Pb5SSe4 in Immm
functional: SevenNet-l3i5 (machine-learned potential)
Hill shear modulus: 21.84 GPa
Young's modulus (Voigt–Reuss–Hill average): 56.70 GPa
Poisson's ratio (Voigt–Reuss–Hill average): 0.298
polycrystalline P-wave velocity: 3.122 km/s
S-wave velocity of the polycrystalline material: 1.673 km/s
Debye temperature from elastic constants: 180.1 K

ZnO
functional: HSE06
computed min. direct gap: 2.413 eV
experiment: band gap = 3.37 eV (wurtzite, bulk)